Simulation summary

According to PBEsol on r2SCAN geometries, a single Al impurity atom in a bond-switched amorphous SiO2 network at ordinary density (charge state +3, EF at midgap, averaged over the lowest-energy site of each cell) (remark: not checked against measurements; the glass is a bond-switching model) has a solution energy referenced to bulk Al of 4.02 eV and a solution energy referenced to the isolated Al atom of 0.21 eV.
According to DD-PBE0 on r2SCAN geometries, an extra La atom in OSG (SiCOH) with a methyl group on every Si (charge state +2, EF at midgap, averaged over the lowest-energy site of each cell) (remark: not checked against measurements; the glass is a bond-switching model) has a solution energy referenced to the isolated La atom of -3.69 eV.
According to PBEsol on r2SCAN geometries, Ge on Si's site in TiSi2 (Fddd) (rich limits set by the pure elements or spontaneous vacancies, ignoring other compounds) (remark: not checked against measurements) has a Ge impurity formation energy in the Ti-rich limit, referenced to bulk Ge of -0.68 eV and a Ge impurity formation energy in the Si-rich limit, referenced to bulk Ge of 0.32 eV.
At the DD-PBE0 on r2SCAN geometries level, an Na atom dissolved interstitially in amorphous Si3N4 (charge state +1, EF at midgap, averaged over the lowest-energy site of each cell) (remark: not checked against measurements; a learned potential made the glass; the guest binds to a flaw of the glass in some cells) shows a solution energy referenced to the isolated Na atom of -2.00 eV.
At the DFT-r2SCAN level, the V_Si–N complex in RhSi (Pnma, #62) (N coordination: 2 Si + 3 Rh, incl. E_f(V_Si) vs. elemental Si, N source: NH3, H2 released) (remark: not checked against measurements) shows a heat of solution without zero-point correction of 5.00 eV and a ZPE-corrected solution energy of 4.55 eV.
At the r2SCAN+rVV10 on rescaled r2SCAN geometries level, H trapped at a vacancy in Ir (Fm-3m) (H next to 3 Ir, including the vacancy's formation, H taken from H2 gas) (remark: not checked against measurements) shows a heat of solution without zero-point correction of 1.83 eV and an energy of dissolution (r2SCAN ZPVE included) of 1.87 eV.
According to r2SCAN+rVV10 on r2SCAN geometries, an Li atom dissolved interstitially in amorphous Na2Si2O5 (charge state +1, EF at midgap, averaged over the lowest-energy site of each cell) (remark: not checked against measurements; a learned potential made the glass) has a solution energy referenced to bulk Li of -2.31 eV and a solution energy referenced to the isolated Li atom of -3.93 eV.
According to r2SCAN on r2SCAN+rVV10 geometries, one triplet O2 molecule in low-k organosilicate glass (SiCOH) with a 1:1 CH3:Si ratio (Si22C22O33H66 supercell) (lowest-energy interstitial site of one cell, centre 2.47 Å from the nearest pristine host atom, shortest contact with the host O···H 2.75 Å) (remark: not checked against measurements; the glass is a bond-switching model; the search can miss sites where the gas takes an electron or reacts) has a solution energy (relative to the free gas, negative if bound) of -0.06 eV.
At the DD-PBE0 on r2SCAN geometries level, In interstitial in amorphous SiOCN with an H content of 11% (charge state +3, EF at midgap, averaged over the lowest-energy site of each cell) (remark: not checked against measurements; the glass is a bond-switching model; the glass settled further in some cells) shows a solution energy referenced to the isolated In atom of 3.90 eV.
At the PBEsol on r2SCAN geometries level, an Ru atom dissolved interstitially in amorphous LaAlO3 (net charge 0, mean of per-cell minimum-energy sites) (remark: not checked against measurements; a learned potential made the glass) shows a solution energy referenced to bulk Ru of 3.54 eV and a solution energy referenced to the isolated Ru atom of -4.23 eV.
According to PBEsol on r2SCAN geometries, interstitial W in TiN (Fm-3m) (remark: not checked against measurements) has a solution energy of W relative to bulk W of 11.59 eV.
At the optB86b-vdW on r2SCAN geometries level, Co on Ta's site in Ta2C (P-3m1) (remark: not checked against measurements) shows a solution energy of Co relative to bulk Co and bulk Ta of 2.51 eV.
According to PBEsol on r2SCAN geometries, Cu on Hf's site in Hf (P63/mmc) (remark: not checked against measurements) has a solution energy of Cu relative to bulk Cu of 0.54 eV.
According to r2SCAN+rVV10 on rescaled r2SCAN geometries, the V_Ru–Cl complex in RuAl (Pm-3m, #221) (Cl neighbouring 8 Al and 3 Ru, vacancy creation included, Cl from HCl precursor giving off H2, Ru removed to its elemental phase) (remark: not checked against measurements) has a heat of solution without zero-point correction of 3.72 eV and an energy of dissolution (r2SCAN ZPVE included) of 3.70 eV.
According to PBEsol on r2SCAN geometries, an interstitial ruthenium impurity in amorphous hydrogenated carbon (a-C:H, 36% H) (net charge 0, mean of per-cell minimum-energy sites) (remark: not checked against measurements; the glass is a bond-switching model; the glass settled further in some cells) has a solution energy referenced to bulk Ru of 2.63 eV and a solution energy referenced to the isolated Ru atom of -5.14 eV.
According to PBE0-D3(BJ) on r2SCAN+rVV10 geometries, one HF molecule in amorphous SiCN:H with a hydrogen content of 39 at.% (simulation cell Si36N22C28H54) (lowest-energy interstitial site of one cell, centre 2.23 Å from the nearest pristine host atom, shortest contact with the host H···N 1.54 Å) (remark: not checked against measurements; the glass is a bond-switching model; for the intact gas, which may also react with the glass) has a solution energy (relative to the free gas, negative if bound) of -0.78 eV.
At the rev-vdW-DF2 on r2SCAN+rVV10 geometries level, one CO2 molecule in vitreous SiO2 (lowest-energy interstitial site of one cell, centre 3.09 Å from the nearest pristine host atom, shortest contact with the host C···O 3.06 Å) (remark: not checked against measurements; a learned potential made the glass) shows a solution energy (relative to the free gas, negative if bound) of -0.43 eV.
According to DFT-r2SCAN, an Sn atom dissolved interstitially in amorphous WN (initially placed in the largest voids and relaxed, averaged over sites) (remark: not checked against measurements; a learned potential made the glass; the glass settled further at some sites) has a solution energy referenced to bulk Sn of 1.91 eV.
According to PBEsol on r2SCAN geometries, the Si_Zr defect in Zr (P63/mmc, #194) (remark: not checked against measurements) has a solution energy of Si relative to bulk Si of -1.23 eV.
At the PBE0-D3(BJ) on r2SCAN+rVV10 geometries level, one H2 molecule in amorphous SiOCN with 11% H (modelled as Si40O40N18C10H14) (at one cell's lowest site, centred 2.63 Å from the nearest atom of the undisturbed glass, closest contact H to H 2.58 Å) (remark: not checked against measurements; the glass is a bond-switching model) shows a solution energy (relative to the free gas, negative if bound) of -0.16 eV.
According to DFT-r2SCAN, Ni on W's site in W2C (P-31m) (remark: not checked against measurements) has a solution energy of Ni relative to bulk Ni and bulk W of 0.58 eV.
At the RPBE on rescaled r2SCAN geometries level, the V_Ta–B complex in TaN (P-6m2, #187) (2 N around B, vacancy creation plus B insertion, α-boron and elemental Ta reservoirs) (remark: not checked against measurements) shows a heat of solution without zero-point correction of 4.58 eV.
According to optB86b-vdW on r2SCAN geometries, Co on Ta's site in Ta (P42/mnm) (the lowest of the inequivalent sites) (remark: not checked against measurements) has a solution energy of Co relative to bulk Co of -0.38 eV.
At the r2SCAN+rVV10 on rescaled r2SCAN geometries level, the V_Ta–B complex in TaC (Fm-3m, #225) (relative to the defect-free crystal, B adjacent to 3 C, B2H6 as B source and H2 as by-product, pure Ta as reservoir for the removed Ta) (remark: not checked against measurements) shows a heat of solution without zero-point correction of 4.30 eV and an energy of dissolution (r2SCAN ZPVE included) of 3.97 eV.